First-principles data

We ran PBEsol on the point defect O_N in RaHN [I4mm] (1 in 8) and found that its ΔE_sub is -2.30 eV.

When the (0001) surface of Rh3In4 [R-3m] (14.5 Å film) is calculated with r²SCAN+SOC (remark: doubtful), the vacuum work function is 4.37 eV.

When the point defect Ag_Se⁰ in AgGaSe2 [P-4m2] (32-atom cell) is calculated with v2-sregTM (remark: doubtful: the moment doesn't fit the electron count, so bands are partly filled on this k-mesh), the calculated electronic gap between occupied and empty levels is 0.000 eV.

We ran r2SCAN on the point defect V_C⁰ in Cr3GaC2 [P63/mmc] (48-atom cell) and found that its average outward displacement of the defect's nearest neighbors is 0.065 Å and its maximum change in position of a host atom is 0.100 Å.

We ran r2SCAN on a (100) slab of zircon-type PrCrO4 (7.2 Å film) (remark: doubtful: it includes the strain energy of another functional's geometry) and found that its γ_surf is -0.01 J/m2.

When Na substituting for Sr in SrPdSb [I41md] (1 in 10) is calculated with HSE06, the density of electronic states g(E) within roughly 0.4 eV on either side of the Fermi level is 0.378 states/eV per atom.

We ran r²SCAN+SOC on a (11-20) slab of Ru6Pt [R-3m] (6.7 Å film) (remark: doubtful: it includes the strain energy of another functional's geometry) and found that its γ_surf is 2.85 J/m2.

We ran r2SCAN on a (001)-cut slab of MoRu6 (about 12 Å thick ({210} on the underlying cubic axes), with Fe for the outermost Ru) and found that its calculated E_g is 0.00 eV.

We ran r2SCAN on Ag4In4Te7Se [P1] and found that its average distance from Se to its 4 nearest neighbors is 2.663 Å.

When a neutral Ca-on-Al antisite in Ca2PtAl3 [R-3m] (24-atom cell) is calculated with MS-B86bl, the density of electronic states g(E) within roughly 0.4 eV on either side of the Fermi level is 0.455 states/eV per atom.

We ran PBEsol on Ce substituting for La in Mg2LaPd2 [I4/mmm] (1 in 5) and found that its density of electronic states g(E) within roughly 0.4 eV on either side of the Fermi level is 1.043 states/eV per atom.

When ScAsTe [P4/nmm] is calculated with PBEsol, the density of electronic states g(E) within roughly 0.2 eV on either side of the Fermi level is 0.352 states/eV per atom, the Voigt–Reuss–Hill shear modulus is 44.04 GPa, the Young's modulus (Voigt–Reuss–Hill average) is 111.7 GPa, the C11 is 145.7 GPa, the C12 is 70.48 GPa and the C13 is 44.38 GPa.

When the point defect As_Bi in Ba2SrNBi [P2/m] (1 in 6) is calculated with HSE06, the calculated widest gap in the density of states around E_F is 0.336 eV and the calculated electronic gap between occupied and empty levels is 0.336 eV.

When the (110) surface of Li2O [Fm-3m] (14.6 Å film) is calculated with PBEsol+D3(BJ), the CBM depth below vacuum is 1.36 eV.

When a (001) slab of BaSrGe3 [Cmcm] (4.2 Å film) is calculated with PBEsol, the γ_surf is 0.65 J/m2.

We ran r2SCAN on the point defect As_Se in CdGa4Sb4Se [Cm] (1 in 4) and found that its a-axis length is 7.525 Å, its lattice parameter b is 4.317 Å, its cell length c is 17.90 Å, its average distance from the dopant site to its 4 nearest neighbors is 2.530 Å and its atomic volume change ΔΩ/Ω_0 is -0.240 %.